crystal & symmetry & case & functional & remark & result \\
\hline
Ga3Al2P2Bi3 & R3m, rhombohedral & - & MS0 & doubtful: it includes the strain energy of another functional's geometry & formation energy from the elements -0.14 eV per atom \\
2H-WS2 & P63/mmc & +2.25% shear strain between [0001] and [1-100] & rev-vdW-DF2 & - & frequency of the lowest Γ-point optical mode (negative values denote imaginary frequencies) 24.85 cm⁻¹ \\
Ba2La4SO7 & R3m, rhombohedral & +4.5% (0001) biaxial strain & HSE & - & calculated band-gap energy 4.53 eV \\
AuO2F6 & P-1, triclinic & - & r2SCAN+D3(BJ) & without LO-TO splitting & ω_max(Γ) 1814 cm⁻¹ \\
ordered Sn0.25Ge0.125Si0.625 & P3m1, trigonal & - & OFR2 & - & formation energy from the elements 0.14 eV per atom \\
Cs2ScAlTe4 & C2, monoclinic & - & r2SCAN+D3(BJ)-ATM & - & formation energy from the elements -1.21 eV per atom \\
Zn2ScPd2 & C2/m, monoclinic & - & DFT-LDA & - & formation energy from the elements -0.67 eV per atom \\
ZrAu & P4/nmm, tetragonal & - & HSE & - & N(E) within ~0.2 eV of E_F 0.399 states/eV per atom; mean magnitude of the group velocity on the Fermi surface 6.191 10⁵ m/s \\